Calculated properties

When Sn2TiSe4S2 (C2/m) is calculated with r2SCAN+D3(BJ), the wavenumber of the lowest-lying optical phonon at the Brillouin zone centre (negative if imaginary) is -115.0 cm⁻¹.
When tetragonal Al₃P₂Sb (I-4m2) (+2% strain applied along the [001] axis) is calculated with r²SCAN, the wavenumber of the lowest-lying optical phonon at the Brillouin zone centre (negative if imaginary) is 89.56 cm⁻¹, the κl,avg (300 K) is 33.95 W/m-K, the basal-plane (⊥ c) lattice thermal conductivity at T = 300 K is 39.69 W/m-K and the isotropic average of the lattice thermal conductivity tensor at 300 K in the absence of isotopic disorder is 34.48 W/m-K.
We ran r²SCAN on monoclinic AuCu₂PdPt (Cm) (under 5 GPa) and found that its wavenumber of the lowest-lying optical phonon at the Brillouin zone centre (negative if imaginary) is 100.3 cm⁻¹.
When Ru2Si (Fm-3m) (at 4 GPa) is calculated with optB88-vdW, the wavenumber of the lowest-lying optical phonon at the Brillouin zone centre (negative if imaginary) is 194.0 cm⁻¹.